With r2SCAN's bands fitted to HSE06's (with spin-orbit coupling), we obtain for P₄Se₃ in No. 160 (temperature: 600, bands: hse06, carriers: holes, doping: 21) a HSE06+SOC band gap of the bands used of 2.35 eV.
With HSE, we obtain for Nb₁₂Li₁₁O₃₆ in No. 1 a calculated minimum direct band gap of 2.55 eV.
Calculations on Mg₆LuKS₈ in No. 164 (temperature: 300) with Boltzmann equation in PET-MAD, on a structure that the potential relaxed and DFT didn't yield a relative coherence contribution to the lattice thermal conductivity at 300 K (BTE, machine-learned potential) of 2.00 %, a relative contribution of four-phonon processes to the scattering of heat-carrying modes at 300 K, from the Boltzmann transport equation with a machine-learned potential of 10.0 %, a Λ50 at 300 K (phonon BTE, MLIP) of 30.9 nm, an a-axis lattice thermal conductivity at 300 K (BTE, machine-learned potential) of 13.38 W/(m K), a BTE-calculated LTC along the b axis at 300 K using a machine-learning force field (MLFF) of 13.38 W/(m K) and a lattice contribution to the c-axis thermal conductivity at 300 K from Boltzmann transport theory with a machine learning potential (MLP) of 2.80 W/(m K).
Calculations on hexagonal GaInO₃ (temperature: 300) with Boltzmann equation in the hybrid HSE06 yield an average lattice thermal conductivity at 300 K (HSE06) of 21.4 W/(m K), a HSE06-BTE phonon thermal conductivity at 300 K, minimised over all directions of 19.76 W/(m K), a ratio of κL along the most conductive direction to that along the least conductive at 300 K (Boltzmann transport, HSE06) of 1.13, a mean relative phonon linewidth at 300 K (BTE, HSE06) of 1.65 % and a κC/(κP + κC) at 300 K (phonon BTE, HSE06) of 1.38 %.